With r2SCAN, we obtain for TaNb2HfN4 [Pmm2] a density of states within about 0.2 eV of the Fermi level of 0.388 states/eV per atom.
With r2SCAN, we obtain for Cr3Ga [Fm-3m] a density of states within about 0.2 eV of the Fermi level of 0.197 states/eV per atom, a mean Fermi velocity of 2.932 10⁵ m/s, a spin polarisation near the Fermi level of -67.63 % and a largest spin moment on one atom of 2.869 μB.
Calculations on W3SSe5 [P3m1] (lattice parameters set to Zr3SSe5 values) with EV93 yield a density of states within about 0.2 eV of the Fermi level of 0.648 states/eV per atom.
With OFR2, we obtain for HfSnSe2Te2 [P-3m1] (-1.2% uniaxial deformation along [0001]) a density of states within about 0.2 eV of the Fermi level of 0.147 states/eV per atom.
Calculations on CuAsS [P-3m1] (lattice parameters set to CuAsSe values) with r2SCAN+SOC yield a density of states within about 0.2 eV of the Fermi level of 0.300 states/eV per atom.
Calculations on CaNi3ZnAl [P2/m] with WC yield a density of states within about 0.2 eV of the Fermi level of 0.561 states/eV per atom.
With r2SCAN, we obtain for AgIn2Sn [P4mm] a density of states within about 0.2 eV of the Fermi level of 0.363 states/eV per atom.
Calculations on SnGe6Pb [R3m] with PBEsol yield a density of states within about 0.2 eV of the Fermi level of 0.228 states/eV per atom.
With HSE06, we obtain for Si3C [C2/m] (-1.5% equibiaxial strain in (001)) a density of states within about 0.2 eV of the Fermi level of 0.128 states/eV per atom, an energy relative to the unstrained cell of 4.324 meV/atom and a mean in-plane stress, positive in tension of -3.032 GPa.
With PBEsol, we obtain for NiAg3In2 [P-3m1] a density of states within about 0.2 eV of the Fermi level of 0.329 states/eV per atom.
With HSE06, we obtain for CaAuSb [P63mc] (-1.2% uniaxial deformation along [1-100]) a density of states within about 0.2 eV of the Fermi level of 0.021 states/eV per atom, an energy relative to the unstrained cell of 1.168 meV/atom and a uniaxial stress, positive in tension of -1.231 GPa.
With rSCAN, we obtain for VCu3 [Pm-3m] (lattice parameters set to VIr3 values) a density of states within about 0.2 eV of the Fermi level of 0.493 states/eV per atom, a mean Fermi velocity of 3.982 10⁵ m/s, a spin polarisation near the Fermi level of 4.72 % and a largest spin moment on one atom of 2.474 μB.
Calculations on Sc2Rh6B [Fm-3m] with HISS yield a density of states within about 0.2 eV of the Fermi level of 0.440 states/eV per atom.
With LDA, we obtain for Ag2LaZn3 [P6/mmm] a density of states within about 0.2 eV of the Fermi level of 0.483 states/eV per atom.
With LDA, we obtain for Ti4Ga3Hg [I4/mmm] a density of states within about 0.2 eV of the Fermi level of 0.800 states/eV per atom.
With LDA, we obtain for TaNiCo4 [F-43m] a density of states within about 0.2 eV of the Fermi level of 1.815 states/eV per atom, a spin polarisation near the Fermi level of -64.96 % and a largest spin moment on one atom of 0.934 μB.
Calculations on LaCuSn3 [I4mm] with vdW-DF-cx yield a density of states within about 0.2 eV of the Fermi level of 0.474 states/eV per atom.
With r2SCAN, we obtain for Ti4IrPd [P4/mmm] a density of states within about 0.2 eV of the Fermi level of 0.542 states/eV per atom.
With r2SCAN, we obtain for LaYPd2 [P4/mmm] (on the lattice of LaYAg2) a density of states within about 0.2 eV of the Fermi level of 0.765 states/eV per atom, a mean Fermi velocity of 4.879 10⁵ m/s, a Drude plasma energy (mean over directions) of 5.094 eV, a Drude plasma energy (in the basal plane) of 5.161 eV, a Drude plasma energy (along c) of 4.958 eV and a resistivity times mean free path, ρλ (mean over directions) of 11.07 10⁻¹⁶ Ω m².
With PBEsol, we obtain for Hf2ZrAgN [P4/mmm] a density of states within about 0.2 eV of the Fermi level of 0.485 states/eV per atom, a shear modulus (Hill average) of 90.75 GPa, a Young's modulus (Hill average) of 230.7 GPa, an elastic constant C11 of 327.4 GPa, an elastic constant C12 of 94.07 GPa and an elastic constant C13 of 85.28 GPa.
Calculations on AgIn2Sb [Cm] with HSE06 yield a density of states within about 0.2 eV of the Fermi level of 0.377 states/eV per atom.
With HSE06, we obtain for ZrNbP2 [R3m] a density of states within about 0.2 eV of the Fermi level of 0.504 states/eV per atom and a mean Fermi velocity of 4.656 10⁵ m/s.
With HSE12s, we obtain for Co4Ga3Ge [P4/mmm] (uniaxial ε_[110] = +1%, ε⊥ = 0) a density of states within about 0.2 eV of the Fermi level of 0.343 states/eV per atom, a spin polarisation near the Fermi level of -38.70 %, a largest spin moment on one atom of 2.010 μB, an energy relative to the unstrained cell of 0.056 meV/atom and a uniaxial stress, positive in tension of 0.727 GPa.
Calculations on LaRhIn2 [Cmcm] with r2SCAN yield a density of states within about 0.2 eV of the Fermi level of 0.401 states/eV per atom.
Calculations on GeSi3C3Sn [Pm] with HLE17 yield a density of states within about 0.2 eV of the Fermi level of 0.023 states/eV per atom.
With HSE06, we obtain for La2Ag2Al [Immm] a density of states within about 0.2 eV of the Fermi level of 0.717 states/eV per atom.
With LDA, we obtain for Ti4GaGe [P4/mmm] (lattice parameters set to V4GaGe values) a density of states within about 0.2 eV of the Fermi level of 0.787 states/eV per atom.
With LDA, we obtain for Sn3PbSi [R3m] a density of states within about 0.2 eV of the Fermi level of 0.149 states/eV per atom.
Calculations on In5N3Sb2 [R-3m] with PBEsol yield a density of states within about 0.2 eV of the Fermi level of 0.307 states/eV per atom.
With r2SCAN+rVV10, we obtain for SrCaCuGa [R3m] a density of states within about 0.2 eV of the Fermi level of 0.750 states/eV per atom and a mean Fermi velocity of 3.931 10⁵ m/s.
With LDA, we obtain for ordered Ta2.5Nb0.5C2 [P4/m] (P = 3 GPa) a density of states within about 0.2 eV of the Fermi level of 0.421 states/eV per atom.
With LDA, we obtain for CsNa2Au3 [P4/mmm] a density of states within about 0.2 eV of the Fermi level of 0.230 states/eV per atom.